Relaxed structures from a DFT study of these cases:
- H2 adsorbed on amorphous Ta2O5 with 4.7 OH per nm², carrying the product of O-H* + RuCpEt(CO)2 → O-Ru(C5H5)(CO)2* + C2H6
- the reaction Ru(C5H5)(CO)2* + H2 → RuH(C5H5)(CO)2* + H* (with that H on an atom that held the fragment, and then RuC7H6O2 leaves to the gas) on amorphous Ta2O5 with 4.7 OH per nm², carrying the product of O-H* + RuCpEt(CO)2 → O-Ru(C5H5)(CO)2* + C2H6
- the reaction Ru(C5H5)(CO)2* + H2 → RuH(CO)2* + CpH on amorphous Ta2O5 with 4.7 OH per nm², carrying the product of O-H* + RuCpEt(CO)2 → O-Ru(C5H5)(CO)2* + C2H6

They can include metastable forms and reference structures, such as a clean host or a free molecule. Learned potentials proposed many of the starting structures, and made any amorphous part.

A slab (C7H16O68RuTa24), relaxed in r2SCAN+rVV10 with the first 49 atoms held:
116
Lattice="11.1278 0 0 -0.443 11.4116 0 0 0 30" pbc="T T F"
H 3.724 9.519 6
H 2.882 7.387 6.176
O 2.842 9.295 6.318
O 2.924 6.495 6.567
H 0.595 9.244 6.573
H 1.854 0.684 7.546
O 0.745 9.534 7.479
H 6.773 5.905 7.679
O 9.882 7.999 7.74
O 7.698 6.181 7.752
O 4.599 10.292 7.785
O 2.536 0.328 8.125
O 4.84 5.154 8.054
Ta 2.679 9.712 8.248
Ta 3.183 6.081 8.387
O 7.596 0.341 8.471
O 9.711 10.951 8.577
H 5.228 4.592 8.747
O 1.61 5.16 8.701
O 10.525 2.332 8.774
O 10.202 5.142 8.752
Ta 9.133 6.652 8.841
O 3.209 7.957 8.753
Ta 5.841 0.005 9.033
O 1.934 2.64 8.963
Ta 10.502 9.309 9.037
O 4.866 1.625 9.154
Ta 9.224 1.087 9.33
Ta 0.372 3.85 9.551
O 7.918 2.576 9.663
O 1.227 9.526 9.707
Ta 3.028 1.444 9.814
O 8.508 8.423 9.819
O 3.427 10.754 9.916
O -0.254 7.551 10.129
O 3.652 5.792 10.381
O 8.093 5.994 10.474
O 5.946 4.169 10.618
O 5.814 10.594 10.649
Ta 7.89 4.029 10.814
O 9.86 3.814 10.904
O 9.649 0.663 11.041
O 5.704 8.032 10.97
O 10.435 9.963 11.014
O 1.763 1.004 11.234
O 3.557 2.826 11.165
O 1.224 3.877 11.188
Ta 7.494 7.897 11.373
O 2.809 8.551 11.393
Ta 0.81 8.426 11.542
Ta 4.325 4.611 11.553
Ta 4.383 9.507 11.609
Ta -0.208 11.399 12.216
O 1.216 6.761 12.398
O 7.692 9.392 12.47
O 3.803 11.211 12.509
O -0.028 2.022 12.577
O 8.019 3.507 12.587
Ta 1.964 2.717 12.72
O 10.19 8.089 12.689
O 0.969 9.969 12.75
O 2.912 4.607 12.946
O 5.367 5.5 12.9
Ta 10.049 3.59 12.963
O 9.976 5.425 12.994
O 7.683 6.799 12.992
O 4.814 8.977 13.341
O 3.601 2.313 13.673
O 9.682 11.128 13.683
O 1.675 0.877 13.779
O 0.799 3.916 13.85
Ta 1.738 5.849 14.015
Ta 3.552 0.41 14.085
Ta 9.639 7.022 14.064
O 3.06 7.154 14.224
Ta 8.165 10.183 14.186
O 6.636 11.281 14.191
Ta 6.484 5.944 14.333
O 9.416 3.154 14.746
O 0.143 6.702 14.911
O 8.618 8.467 14.925
O 2.924 10.084 15
Ta 4.005 8.539 15.142
O 8.337 5.675 15.15
O 6.306 4.271 15.27
O 5.643 7.221 15.289
H 0.369 10.149 15.333
O 4.886 0.796 15.457
H 10.792 1.146 15.691
O 2.316 5.287 15.826
Ta 8.044 3.769 15.872
Ta 6.61 0.324 16.075
O 5.436 9.665 16.13
O 7.976 10.731 16.136
O 7.438 2.024 16.302
H 1.866 4.579 16.293
C 0.193 10.635 16.28
C 0.077 0.524 16.473
H 6.131 9.079 16.454
H 2.934 6.915 16.748
O 3.267 7.833 16.764
O 8.667 4.283 17.58
C 0.556 10.132 17.564
Ru 9.475 10.382 17.565
C 9.202 8.543 17.67
H 1.039 9.182 17.745
H 8.847 5.201 17.812
O 9.135 7.403 17.815
C 0.072 0.823 17.851
O 6.294 0.132 17.958
H 10.828 1.729 18.305
H 5.386 10.821 18.385
C 0.186 11.099 18.544
C 8.4 10.642 19.084
H 0.349 11.021 19.607
O 7.904 10.789 20.106

A slab (C7H18O68RuTa24), relaxed in r2SCAN+rVV10 with the first 49 atoms held:
118
Lattice="11.1278 0 0 -0.443 11.4116 0 0 0 30" pbc="T T F"
H 3.724 9.519 6
H 2.882 7.387 6.176
O 2.842 9.295 6.318
O 2.924 6.495 6.567
H 0.595 9.244 6.573
H 1.854 0.684 7.546
O 0.745 9.534 7.479
H 6.773 5.905 7.679
O 9.882 7.999 7.74
O 7.698 6.181 7.752
O 4.599 10.292 7.785
O 2.536 0.328 8.125
O 4.84 5.154 8.054
Ta 2.679 9.712 8.248
Ta 3.183 6.081 8.387
O 7.596 0.341 8.471
O 9.711 10.951 8.577
H 5.228 4.592 8.747
O 1.61 5.16 8.701
O 10.525 2.332 8.774
O 10.202 5.142 8.752
Ta 9.133 6.652 8.841
O 3.209 7.957 8.753
Ta 5.841 0.005 9.033
O 1.934 2.64 8.963
Ta 10.502 9.309 9.037
O 4.866 1.625 9.154
Ta 9.224 1.087 9.33
Ta 0.372 3.85 9.551
O 7.918 2.576 9.663
O 1.227 9.526 9.707
Ta 3.028 1.444 9.814
O 8.508 8.423 9.819
O 3.427 10.754 9.916
O -0.254 7.551 10.129
O 3.652 5.792 10.381
O 8.093 5.994 10.474
O 5.946 4.169 10.618
O 5.814 10.594 10.649
Ta 7.89 4.029 10.814
O 9.86 3.814 10.904
O 9.649 0.663 11.041
O 5.704 8.032 10.97
O 10.435 9.963 11.014
O 1.763 1.004 11.234
O 3.557 2.826 11.165
O 1.224 3.877 11.188
Ta 7.494 7.897 11.373
O 2.809 8.551 11.393
Ta 0.81 8.426 11.541
Ta 4.325 4.611 11.553
Ta 4.384 9.506 11.609
Ta -0.208 11.399 12.217
O 1.216 6.761 12.399
O 7.692 9.391 12.47
O 3.802 11.21 12.51
O -0.028 2.022 12.577
O 8.019 3.507 12.587
Ta 1.964 2.717 12.72
O 10.19 8.088 12.688
O 0.969 9.968 12.75
O 2.913 4.606 12.946
O 5.366 5.502 12.899
Ta 10.049 3.589 12.963
O 9.977 5.424 12.994
O 7.683 6.798 12.991
O 4.814 8.977 13.341
O 3.6 2.311 13.674
O 9.682 11.127 13.684
O 1.673 0.876 13.779
O 0.799 3.916 13.851
Ta 1.737 5.848 14.015
Ta 3.55 0.407 14.085
Ta 9.638 7.022 14.063
O 3.062 7.152 14.223
Ta 8.165 10.183 14.187
O 6.636 11.282 14.192
Ta 6.483 5.944 14.332
O 9.415 3.152 14.745
O 0.142 6.702 14.911
O 8.616 8.465 14.924
O 2.922 10.082 14.999
O 8.336 5.673 15.149
Ta 4.003 8.537 15.142
O 6.303 4.269 15.265
O 5.643 7.221 15.29
H 0.378 10.148 15.35
O 4.885 0.795 15.457
H 10.789 1.14 15.703
O 2.315 5.289 15.827
Ta 8.04 3.767 15.868
Ta 6.608 0.321 16.076
O 5.434 9.665 16.131
O 7.973 10.727 16.137
O 7.437 2.023 16.303
H 1.858 4.589 16.3
C 0.193 10.633 16.296
C 0.07 0.52 16.488
H 6.129 9.079 16.454
H 2.931 6.912 16.744
O 3.266 7.83 16.763
O 8.659 4.284 17.578
C 0.549 10.13 17.582
Ru 9.469 10.368 17.569
C 9.206 8.527 17.658
H 8.847 5.202 17.805
O 9.143 7.386 17.798
H 1.036 9.182 17.767
C 0.055 0.816 17.866
O 6.295 0.134 17.96
H 10.802 1.718 18.32
H 5.393 10.826 18.397
C 0.168 11.094 18.561
C 8.385 10.596 19.087
H 0.323 11.015 19.626
H 8.682 2.695 19.673
O 7.877 10.711 20.106
H 8.798 2.292 20.288

A slab (C7H18O68RuTa24), relaxed in r2SCAN+rVV10 with the first 49 atoms held:
118
Lattice="11.1278 0 0 -0.443 11.4116 0 0 0 30" pbc="T T F"
H 3.724 9.519 6
H 2.882 7.387 6.176
O 2.842 9.295 6.318
O 2.924 6.495 6.567
H 0.595 9.244 6.573
H 1.854 0.684 7.546
O 0.745 9.534 7.479
H 6.773 5.905 7.679
O 9.882 7.999 7.74
O 7.698 6.181 7.752
O 4.599 10.292 7.785
O 2.536 0.328 8.125
O 4.84 5.154 8.054
Ta 2.679 9.712 8.248
Ta 3.183 6.081 8.387
O 7.596 0.341 8.471
O 9.711 10.951 8.577
H 5.228 4.592 8.747
O 1.61 5.16 8.701
O 10.525 2.332 8.774
O 10.202 5.142 8.752
Ta 9.133 6.652 8.841
O 3.209 7.957 8.753
Ta 5.841 0.005 9.033
O 1.934 2.64 8.963
Ta 10.502 9.309 9.037
O 4.866 1.625 9.154
Ta 9.224 1.087 9.33
Ta 0.372 3.85 9.551
O 7.918 2.576 9.663
O 1.227 9.526 9.707
Ta 3.028 1.444 9.814
O 8.508 8.423 9.819
O 3.427 10.754 9.916
O -0.254 7.551 10.129
O 3.652 5.792 10.381
O 8.093 5.994 10.474
O 5.946 4.169 10.618
O 5.814 10.594 10.649
Ta 7.89 4.029 10.814
O 9.86 3.814 10.904
O 9.649 0.663 11.041
O 5.704 8.032 10.97
O 10.435 9.963 11.014
O 1.763 1.004 11.234
O 3.557 2.826 11.165
O 1.224 3.877 11.188
Ta 7.494 7.897 11.373
O 2.809 8.551 11.393
Ta 0.81 8.424 11.542
Ta 4.325 4.612 11.552
Ta 4.384 9.51 11.608
Ta -0.21 11.398 12.217
O 1.222 6.757 12.398
O 7.696 9.382 12.477
O 3.8 11.211 12.506
O -0.031 2.021 12.572
O 8.015 3.503 12.586
Ta 1.961 2.717 12.718
O 10.2 8.082 12.694
O 0.97 9.968 12.747
O 2.911 4.608 12.945
O 5.362 5.516 12.892
Ta 10.043 3.58 12.966
O 9.979 5.416 12.989
O 7.69 6.792 12.989
O 4.827 8.992 13.348
O 3.591 2.31 13.672
O 9.681 11.121 13.683
O 1.663 0.875 13.776
O 0.796 3.912 13.854
Ta 1.734 5.843 14.016
Ta 3.537 0.401 14.081
Ta 9.64 7.009 14.06
O 3.037 7.175 14.236
Ta 8.173 10.17 14.203
O 6.627 11.257 14.192
Ta 6.481 5.95 14.327
O 9.403 3.133 14.743
O 0.141 6.68 14.916
O 8.632 8.452 14.925
O 2.908 10.076 14.974
O 8.33 5.657 15.146
Ta 4.01 8.539 15.136
O 6.283 4.267 15.246
O 5.643 7.234 15.274
H 0.361 10.111 15.3
O 4.866 0.799 15.456
H 10.816 1.117 15.697
O 2.348 5.28 15.815
Ta 8.012 3.748 15.85
Ta 6.582 0.289 16.064
O 7.99 10.733 16.132
O 5.363 9.718 16.208
O 7.392 2.012 16.296
H 1.938 4.541 16.271
C 0.198 10.588 16.254
C 0.101 0.482 16.468
H 2.991 6.911 16.764
O 3.314 7.832 16.777
H 5.745 9.256 16.963
C 0.569 10.066 17.528
O 8.593 4.258 17.58
C 9.184 8.508 17.644
Ru 9.489 10.344 17.553
H 1.046 9.11 17.696
C 0.116 0.765 17.849
H 8.788 5.178 17.793
O 9.095 7.37 17.789
O 6.38 0.094 17.984
H 10.892 1.671 18.318
C 0.222 11.026 18.522
H 6.683 0.775 18.59
C 8.449 10.593 19.091
H 7.894 2.576 19.383
H 0.397 10.933 19.583
H 7.798 2.121 19.966
O 7.983 10.747 20.127

A slab (C7H16O68RuTa24), relaxed in r2SCAN+rVV10 with the first 49 atoms held:
116
Lattice="11.1278 0 0 -0.443 11.4116 0 0 0 30" pbc="T T F"
H 3.724 9.519 6
H 2.882 7.387 6.176
O 2.842 9.295 6.318
O 2.924 6.495 6.567
H 0.595 9.244 6.573
H 1.854 0.684 7.546
O 0.745 9.534 7.479
H 6.773 5.905 7.679
O 9.882 7.999 7.74
O 7.698 6.181 7.752
O 4.599 10.292 7.785
O 2.536 0.328 8.125
O 4.84 5.154 8.054
Ta 2.679 9.712 8.248
Ta 3.183 6.081 8.387
O 7.596 0.341 8.471
O 9.711 10.951 8.577
H 5.228 4.592 8.747
O 1.61 5.16 8.701
O 10.525 2.332 8.774
O 10.202 5.142 8.752
Ta 9.133 6.652 8.841
O 3.209 7.957 8.753
Ta 5.841 0.005 9.033
O 1.934 2.64 8.963
Ta 10.502 9.309 9.037
O 4.866 1.625 9.154
Ta 9.224 1.087 9.33
Ta 0.372 3.85 9.551
O 7.918 2.576 9.663
O 1.227 9.526 9.707
Ta 3.028 1.444 9.814
O 8.508 8.423 9.819
O 3.427 10.754 9.916
O -0.254 7.551 10.129
O 3.652 5.792 10.381
O 8.093 5.994 10.474
O 5.946 4.169 10.618
O 5.814 10.594 10.649
Ta 7.89 4.029 10.814
O 9.86 3.814 10.904
O 9.649 0.663 11.041
O 5.704 8.032 10.97
O 10.435 9.963 11.014
O 1.763 1.004 11.234
O 3.557 2.826 11.165
O 1.224 3.877 11.188
Ta 7.494 7.897 11.373
O 2.809 8.551 11.393
Ta 0.81 8.426 11.542
Ta 4.325 4.611 11.553
Ta 4.383 9.507 11.608
Ta -0.207 11.398 12.216
O 1.217 6.761 12.398
O 7.693 9.392 12.47
O 3.803 11.211 12.509
O -0.028 2.021 12.577
O 8.019 3.507 12.587
Ta 1.964 2.717 12.72
O 10.191 8.089 12.689
O 0.97 9.969 12.75
O 2.912 4.608 12.945
O 5.367 5.5 12.9
Ta 10.05 3.59 12.963
O 9.976 5.425 12.994
O 7.683 6.799 12.992
O 4.813 8.978 13.341
O 3.601 2.314 13.673
O 9.683 11.127 13.684
O 1.675 0.878 13.778
O 0.799 3.916 13.85
Ta 1.738 5.849 14.016
Ta 3.552 0.41 14.084
Ta 9.639 7.022 14.064
O 3.058 7.157 14.227
Ta 8.165 10.183 14.185
O 6.637 11.283 14.19
Ta 6.484 5.944 14.333
O 9.416 3.154 14.745
O 0.143 6.701 14.911
O 8.618 8.467 14.926
O 2.924 10.086 15.001
Ta 4.004 8.541 15.143
O 8.338 5.676 15.15
O 6.306 4.272 15.271
O 5.642 7.222 15.289
H 0.387 10.169 15.357
O 4.887 0.798 15.455
H 10.775 1.153 15.682
O 2.319 5.283 15.824
Ta 8.045 3.77 15.872
Ta 6.61 0.325 16.075
O 5.437 9.667 16.129
O 7.975 10.731 16.136
O 7.439 2.025 16.303
H 1.881 4.564 16.285
C 0.196 10.663 16.297
C 0.061 0.545 16.474
H 6.132 9.081 16.454
H 2.937 6.919 16.754
O 3.27 7.837 16.767
O 8.671 4.283 17.58
C 0.554 10.176 17.59
Ru 9.472 10.394 17.568
C 9.224 8.55 17.664
C 0.039 0.856 17.849
H 8.862 5.2 17.807
O 9.172 7.409 17.804
H 1.047 9.234 17.786
O 6.292 0.134 17.957
H 10.778 1.762 18.291
H 5.383 10.824 18.384
C 0.162 11.147 18.557
C 8.389 10.63 19.085
H 0.314 11.081 19.623
O 7.887 10.762 20.106

A slab (C7H18O68RuTa24), relaxed in r2SCAN+rVV10 with the first 49 atoms held:
118
Lattice="11.1278 0 0 -0.443 11.4116 0 0 0 30" pbc="T T F"
H 3.724 9.519 6
H 2.882 7.387 6.176
O 2.842 9.295 6.318
O 2.924 6.495 6.567
H 0.595 9.244 6.573
H 1.854 0.684 7.546
O 0.745 9.534 7.479
H 6.773 5.905 7.679
O 9.882 7.999 7.74
O 7.698 6.181 7.752
O 4.599 10.292 7.785
O 2.536 0.328 8.125
O 4.84 5.154 8.054
Ta 2.679 9.712 8.248
Ta 3.183 6.081 8.387
O 7.596 0.341 8.471
O 9.711 10.951 8.577
H 5.228 4.592 8.747
O 1.61 5.16 8.701
O 10.525 2.332 8.774
O 10.202 5.142 8.752
Ta 9.133 6.652 8.841
O 3.209 7.957 8.753
Ta 5.841 0.005 9.033
O 1.934 2.64 8.963
Ta 10.502 9.309 9.037
O 4.866 1.625 9.154
Ta 9.224 1.087 9.33
Ta 0.372 3.85 9.551
O 7.918 2.576 9.663
O 1.227 9.526 9.707
Ta 3.028 1.444 9.814
O 8.508 8.423 9.819
O 3.427 10.754 9.916
O -0.254 7.551 10.129
O 3.652 5.792 10.381
O 8.093 5.994 10.474
O 5.946 4.169 10.618
O 5.814 10.594 10.649
Ta 7.89 4.029 10.814
O 9.86 3.814 10.904
O 9.649 0.663 11.041
O 5.704 8.032 10.97
O 10.435 9.963 11.014
O 1.763 1.004 11.234
O 3.557 2.826 11.165
O 1.224 3.877 11.188
Ta 7.494 7.897 11.373
O 2.809 8.551 11.393
Ta 0.81 8.426 11.541
Ta 4.325 4.612 11.553
Ta 4.383 9.507 11.609
Ta -0.208 11.399 12.217
O 1.217 6.757 12.393
O 7.694 9.391 12.469
O 3.802 11.21 12.51
O -0.029 2.023 12.576
O 8.018 3.508 12.587
Ta 1.963 2.717 12.719
O 10.195 8.088 12.694
O 0.97 9.969 12.749
O 2.911 4.608 12.942
O 5.367 5.5 12.9
Ta 10.048 3.589 12.966
O 9.979 5.425 12.997
O 7.686 6.8 12.992
O 4.813 8.977 13.341
O 3.597 2.313 13.676
O 9.681 11.129 13.682
O 1.672 0.877 13.778
O 0.8 3.915 13.851
Ta 1.735 5.847 14.012
Ta 3.548 0.408 14.085
Ta 9.638 7.023 14.067
O 3.045 7.166 14.228
Ta 8.163 10.186 14.185
O 6.634 11.284 14.186
Ta 6.484 5.944 14.333
O 9.416 3.156 14.748
O 0.144 6.699 14.918
O 8.618 8.469 14.925
O 2.922 10.086 15.004
Ta 4.003 8.541 15.142
O 8.338 5.677 15.152
O 6.306 4.274 15.273
O 5.639 7.221 15.285
H 0.321 10.053 15.309
O 4.884 0.798 15.454
H 10.862 1.097 15.71
O 2.343 5.269 15.808
Ta 8.044 3.772 15.876
Ta 6.609 0.327 16.072
O 5.438 9.668 16.125
O 7.976 10.741 16.132
H 1.971 4.5 16.247
O 7.434 2.027 16.302
C 0.176 10.533 16.264
C 0.125 0.447 16.48
H 6.128 9.081 16.457
H 2.969 6.908 16.766
O 3.282 7.832 16.771
C 0.53 9.997 17.536
O 8.662 4.286 17.584
H 0.578 6.211 17.568
Ru 9.46 10.36 17.57
C 9.066 8.545 17.708
H 0.968 9.023 17.701
H 8.834 5.203 17.827
C 0.157 0.727 17.861
O 8.893 7.419 17.866
O 6.291 0.132 17.954
H 10.962 1.644 18.331
H 0.455 6.168 18.302
H 5.377 10.822 18.375
C 0.219 10.968 18.533
C 8.408 10.718 19.084
H 0.393 10.869 19.593
O 7.936 10.927 20.106

A slab (C7H18O68RuTa24), relaxed in r2SCAN+rVV10 with the first 49 atoms held:
118
Lattice="11.1278 0 0 -0.443 11.4116 0 0 0 30" pbc="T T F"
H 3.724 9.519 6
H 2.882 7.387 6.176
O 2.842 9.295 6.318
O 2.924 6.495 6.567
H 0.595 9.244 6.573
H 1.854 0.684 7.546
O 0.745 9.534 7.479
H 6.773 5.905 7.679
O 9.882 7.999 7.74
O 7.698 6.181 7.752
O 4.599 10.292 7.785
O 2.536 0.328 8.125
O 4.84 5.154 8.054
Ta 2.679 9.712 8.248
Ta 3.183 6.081 8.387
O 7.596 0.341 8.471
O 9.711 10.951 8.577
H 5.228 4.592 8.747
O 1.61 5.16 8.701
O 10.525 2.332 8.774
O 10.202 5.142 8.752
Ta 9.133 6.652 8.841
O 3.209 7.957 8.753
Ta 5.841 0.005 9.033
O 1.934 2.64 8.963
Ta 10.502 9.309 9.037
O 4.866 1.625 9.154
Ta 9.224 1.087 9.33
Ta 0.372 3.85 9.551
O 7.918 2.576 9.663
O 1.227 9.526 9.707
Ta 3.028 1.444 9.814
O 8.508 8.423 9.819
O 3.427 10.754 9.916
O -0.254 7.551 10.129
O 3.652 5.792 10.381
O 8.093 5.994 10.474
O 5.946 4.169 10.618
O 5.814 10.594 10.649
Ta 7.89 4.029 10.814
O 9.86 3.814 10.904
O 9.649 0.663 11.041
O 5.704 8.032 10.97
O 10.435 9.963 11.014
O 1.763 1.004 11.234
O 3.557 2.826 11.165
O 1.224 3.877 11.188
Ta 7.494 7.897 11.373
O 2.809 8.551 11.393
Ta 0.81 8.426 11.541
Ta 4.325 4.612 11.553
Ta 4.383 9.507 11.608
Ta -0.208 11.399 12.217
O 1.217 6.757 12.393
O 7.693 9.391 12.47
O 3.8 11.21 12.51
O -0.03 2.022 12.576
O 8.018 3.507 12.587
Ta 1.962 2.717 12.718
O 10.194 8.088 12.693
O 0.97 9.968 12.75
O 2.911 4.608 12.942
O 5.367 5.501 12.899
Ta 10.047 3.589 12.966
O 9.978 5.424 12.997
O 7.686 6.799 12.992
O 4.814 8.979 13.341
O 3.596 2.313 13.676
O 9.681 11.128 13.683
O 1.671 0.876 13.778
O 0.8 3.915 13.85
Ta 1.736 5.848 14.013
Ta 3.547 0.408 14.085
Ta 9.638 7.022 14.066
O 3.046 7.166 14.225
Ta 8.163 10.185 14.187
O 6.634 11.285 14.187
Ta 6.484 5.944 14.333
O 9.416 3.156 14.748
O 0.144 6.698 14.916
O 8.618 8.468 14.925
O 2.922 10.086 15.005
Ta 4.003 8.541 15.141
O 8.337 5.676 15.151
O 6.305 4.272 15.27
O 5.639 7.221 15.285
H 0.339 10.063 15.331
O 4.883 0.8 15.453
H 10.843 1.096 15.698
O 2.345 5.271 15.809
Ta 8.043 3.771 15.875
Ta 6.607 0.327 16.072
O 5.437 9.669 16.125
O 7.974 10.738 16.134
O 7.434 2.026 16.302
H 1.964 4.509 16.252
C 0.18 10.552 16.28
C 0.109 0.46 16.478
H 6.127 9.082 16.459
H 2.976 6.904 16.761
O 3.283 7.83 16.77
O 8.656 4.286 17.584
H 0.67 6.26 17.641
C 0.53 10.035 17.561
Ru 9.458 10.363 17.572
C 9.092 8.541 17.696
H 0.98 9.069 17.742
H 8.832 5.205 17.82
O 8.937 7.411 17.848
C 0.124 0.756 17.855
O 6.285 0.133 17.954
H 10.912 1.673 18.313
H 0.419 6.175 18.338
H 5.372 10.824 18.377
C 0.199 11.013 18.544
C 8.397 10.688 19.087
H 0.363 10.927 19.607
O 7.912 10.873 20.108

A slab (C7H16O68RuTa24), relaxed in r2SCAN+rVV10 with the first 49 atoms held:
116
Lattice="11.1278 0 0 -0.443 11.4116 0 0 0 30" pbc="T T F"
H 3.724 9.519 6
H 2.882 7.387 6.176
O 2.842 9.295 6.318
O 2.924 6.495 6.567
H 0.595 9.244 6.573
H 1.854 0.684 7.546
O 0.745 9.534 7.479
H 6.773 5.905 7.679
O 9.882 7.999 7.74
O 7.698 6.181 7.752
O 4.599 10.292 7.785
O 2.536 0.328 8.125
O 4.84 5.154 8.054
Ta 2.679 9.712 8.248
Ta 3.183 6.081 8.387
O 7.596 0.341 8.471
O 9.711 10.951 8.577
H 5.228 4.592 8.747
O 1.61 5.16 8.701
O 10.525 2.332 8.774
O 10.202 5.142 8.752
Ta 9.133 6.652 8.841
O 3.209 7.957 8.753
Ta 5.841 0.005 9.033
O 1.934 2.64 8.963
Ta 10.502 9.309 9.037
O 4.866 1.625 9.154
Ta 9.224 1.087 9.33
Ta 0.372 3.85 9.551
O 7.918 2.576 9.663
O 1.227 9.526 9.707
Ta 3.028 1.444 9.814
O 8.508 8.423 9.819
O 3.427 10.754 9.916
O -0.254 7.551 10.129
O 3.652 5.792 10.381
O 8.093 5.994 10.474
O 5.946 4.169 10.618
O 5.814 10.594 10.649
Ta 7.89 4.029 10.814
O 9.86 3.814 10.904
O 9.649 0.663 11.041
O 5.704 8.032 10.97
O 10.435 9.963 11.014
O 1.763 1.004 11.234
O 3.557 2.826 11.165
O 1.224 3.877 11.188
Ta 7.494 7.897 11.373
O 2.809 8.551 11.393
Ta 0.811 8.438 11.542
Ta 4.326 4.612 11.553
Ta 4.391 9.497 11.599
Ta -0.216 11.397 12.232
O 1.23 6.773 12.439
O 7.708 9.359 12.483
O 3.819 11.21 12.483
O -0.033 2.019 12.571
O 8.017 3.513 12.587
Ta 1.961 2.696 12.709
O 10.222 8.092 12.707
O 0.991 9.978 12.729
Ta 10.052 3.6 12.946
O 5.369 5.507 12.89
O 2.923 4.593 12.974
O 9.982 5.427 12.999
O 7.703 6.781 12.992
O 4.805 8.967 13.336
O 3.575 2.295 13.692
O 9.701 11.129 13.709
O 1.666 0.861 13.76
O 0.796 3.898 13.843
Ta 1.737 5.834 14.016
Ta 3.571 0.375 14.065
Ta 9.636 7.04 14.073
O 6.604 11.254 14.112
Ta 8.168 10.204 14.233
Ta 6.497 5.94 14.321
O 3.105 7.094 14.252
O 9.405 3.147 14.732
O 0.133 6.676 14.927
O 8.624 8.459 14.942
O 2.907 10.06 14.997
Ta 4.012 8.524 15.131
O 6.296 4.256 15.244
O 8.337 5.663 15.173
O 5.654 7.205 15.287
O 4.92 0.763 15.376
H 10.95 2.019 15.604
Ta 8.027 3.752 15.853
O 2.133 5.291 15.922
Ta 6.673 0.28 16.038
O 5.463 9.631 16.108
O 7.973 10.772 16.098
C 0.59 1.508 16.165
O 7.422 2.02 16.299
H 2.244 3.038 16.266
H 6.165 9.035 16.402
C 1.896 2.034 16.494
H 1.349 5.317 16.48
H 10.379 10.889 16.489
C 0.547 0.134 16.603
H 2.941 6.936 16.754
O 3.297 7.845 16.782
C 2.589 1.039 17.21
C 1.306 11.268 17.267
H 3.586 1.125 17.62
O 8.658 4.218 17.591
H 1.576 10.329 17.729
H 8.869 5.131 17.809
O 6.147 0.142 17.9
Ru 0.687 1.582 18.299
H 5.334 10.744 18.257
C 0.531 3.429 18.641
O 0.448 4.568 18.708
C 10.012 1.26 18.823
O 8.917 1.065 19.064

A slab (C2H12O68RuTa24), relaxed in r2SCAN+rVV10 with the first 49 atoms held:
107
Lattice="11.1278 0 0 -0.443 11.4116 0 0 0 30" pbc="T T F"
H 3.724 9.519 6
H 2.882 7.387 6.176
O 2.842 9.295 6.318
O 2.924 6.495 6.567
H 0.595 9.244 6.573
H 1.854 0.684 7.546
O 0.745 9.534 7.479
H 6.773 5.905 7.679
O 9.882 7.999 7.74
O 7.698 6.181 7.752
O 4.599 10.292 7.785
O 2.536 0.328 8.125
O 4.84 5.154 8.054
Ta 2.679 9.712 8.248
Ta 3.183 6.081 8.387
O 7.596 0.341 8.471
O 9.711 10.951 8.577
H 5.228 4.592 8.747
O 1.61 5.16 8.701
O 10.525 2.332 8.774
O 10.202 5.142 8.752
Ta 9.133 6.652 8.841
O 3.209 7.957 8.753
Ta 5.841 0.005 9.033
O 1.934 2.64 8.963
Ta 10.502 9.309 9.037
O 4.866 1.625 9.154
Ta 9.224 1.087 9.33
Ta 0.372 3.85 9.551
O 7.918 2.576 9.663
O 1.227 9.526 9.707
Ta 3.028 1.444 9.814
O 8.508 8.423 9.819
O 3.427 10.754 9.916
O -0.254 7.551 10.129
O 3.652 5.792 10.381
O 8.093 5.994 10.474
O 5.946 4.169 10.618
O 5.814 10.594 10.649
Ta 7.89 4.029 10.814
O 9.86 3.814 10.904
O 9.649 0.663 11.041
O 5.704 8.032 10.97
O 10.435 9.963 11.014
O 1.763 1.004 11.234
O 3.557 2.826 11.165
O 1.224 3.877 11.188
Ta 7.494 7.897 11.373
O 2.809 8.551 11.393
Ta 0.809 8.43 11.542
Ta 4.33 4.612 11.553
Ta 4.376 9.517 11.61
Ta -0.203 11.407 12.218
O 1.205 6.767 12.405
O 7.673 9.4 12.481
O 3.768 11.213 12.503
O -0.039 2.033 12.558
O 8.015 3.509 12.585
Ta 1.956 2.716 12.719
O 10.164 8.099 12.687
O 0.968 9.972 12.743
O 2.92 4.601 12.948
O 5.379 5.497 12.899
Ta 10.046 3.589 12.97
O 9.966 5.434 12.975
O 7.688 6.831 13.011
O 4.824 9.011 13.34
O 3.572 2.295 13.686
O 9.671 11.175 13.687
O 1.637 0.874 13.763
O 0.793 3.928 13.837
Ta 1.757 5.843 14.011
O 7.132 0.041 14.138
Ta 3.498 0.381 14.083
Ta 9.656 7.003 14.055
Ta 8.126 10.278 14.121
O 3.084 7.145 14.192
Ta 6.482 5.955 14.344
O 9.409 3.206 14.751
O 0.146 6.675 14.904
O 8.722 8.543 14.994
O 2.87 10.062 14.984
Ta 3.982 8.541 15.137
O 8.341 5.713 15.169
O 6.299 4.309 15.312
O 5.661 7.263 15.269
O 4.852 0.77 15.445
O 2.319 5.292 15.82
Ta 8.04 3.777 15.898
Ta 6.569 0.336 16.071
O 5.373 9.715 16.107
O 7.871 10.61 16.107
O 7.415 2.026 16.25
H 1.841 4.636 16.332
H 6.032 9.144 16.53
O 3.313 7.793 16.746
H 2.968 6.879 16.754
Ru 8.68 8.982 17.054
H 7.435 8.144 17.435
O 8.59 4.222 17.627
C 9.58 7.523 17.712
H 9.143 4.944 17.95
O 6.328 0.185 17.955
O 10.122 6.6 18.145
H 5.423 10.949 18.49
C 8.584 9.653 18.772
O 8.506 10.065 19.838
